r2SCAN+rVV10 gives a single Cr adatom on Nb(110) a nearest-neighbour distance to Nb at the preferred adsorption site of 2.68 Å, a height above the topmost atom of the clean surface at the most stable adsorption site of 2.07 Å, a Bader charge at the most stable site of 0.00 e and an abs(ms) of the adatom from Hirshfeld partitioning, lowest-energy adsorption site of 4.14 μ_B.